Calculated properties

At the PBEsol ΔSCF on r2SCAN+rVV10 geometries level, a surface Al atom (bonded to 3 N, and to S of the adsorbate; 1.7 Å below the adsorbate-free surface's top heavy atom) beside intact adsorbed H2S on F/AlN(0001) at θ = 0.75 F per surface Al (1.00 nm⁻² coverage) (remark: its lab check passed, but had no case like this; the slab has an unscreened polarization field; the slab's own field lowers the top's lines by roughly 0.55 eV against the substrate's; a bond of the surface opens) shows an Al 2p3/2 BE shift from the substrate signal of 0.14 eV.
According to HSE06 ΔSCF on r2SCAN+rVV10 geometries, a surface Al atom (bonded to 5 O, and to N of the adsorbate; 1.6 Å below the adsorbate-free surface's top heavy atom) beside intact adsorbed aniline on hydroxylated α-Al2O3(1-102) (4.1 terminal OH/nm², 4.1 bridging OH/nm²) (0.82 nm⁻² coverage) has an Al 2p3/2 BE shift from the substrate signal of 0.05 eV.